the reaction SiH3Cl* → SiH2Cl* + H* on Si-terminated C54-TiSi2(111) precovered with 1.7 C6H6 per nm², 1.82 nm² cell / rev-vdW-DF2 / TS Si···H distance (bond cleavage): 2.22 Å / modulus of the imaginary harmonic frequency of the transition structure on a rigid slab: 219 cm^-1 / net Bader charge of the adsorbate at the transition state: -0.91 e / ΔZPE‡ (forward): -0.04 eV